First-principles data

According to HSE06 hybrid DFT, the Cs₂CuAuCl₂Br₄ (100) surface (space group I4/mmm) (14.9 Å thick film) has a calculated band gap of 1.59 eV.

At the r2SCAN meta-GGA level, Ge substituting for Si (site 2 of 3) in La2Pt3NiSi4 (space group C222) (1 in 12) shows a lattice constant a of 6.026 Å, a lattice constant b of 6.047 Å, a lattice constant c of 9.848 Å, a mean distance from the doped site to its 4 nearest neighbours of 2.508 Å and a change in volume per atom of 0.471 %.

According to rMS-RPBEl, Ta₂NbW₃ (space group C2/m) has a density of states within about 0.4 eV of the Fermi level of 0.717 states/eV per atom.

At the HSE06 hybrid DFT level, a neutral S monovacancy (site 3 of 3) in NbW₂S₃Se₃ (space group P3m1) (supercell size: 36 atoms) (remark: doubtful: the cells may differ in a second way, such as a distortion that only some of them made, so their differences needn't come from the stated change) shows a density of states within about 0.4 eV of the Fermi level of 0.208 states/eV per atom.

At the N12 level, a neutral Te-on-Hg antisite (4-fold site) in Hg₂TeBr₃ (space group P2₁/c) (24-atom simulation cell, with respect to the elemental phases) (remark: doubtful: it includes the strain energy of another functional's geometry) shows a formation energy of 1.17 eV.

At the SOGGA level, the Ni₃Te₂Se₄ (010) surface (space group C2/m) (7.3 Å thick film) shows a density of states within about 0.2 eV of the Fermi level of 0.569 states/eV per atom.

At the HSE06 hybrid DFT level, BaSrTl₄S₄ (space group P2/m) shows a calculated band gap of 2.09 eV.

At the r2SCAN+SOC level, substitutional Al on the W site in orthorhombic tungsten diphosphide (site fraction 1/12) shows a density of states within about 0.4 eV of the Fermi level of 0.204 states/eV per atom.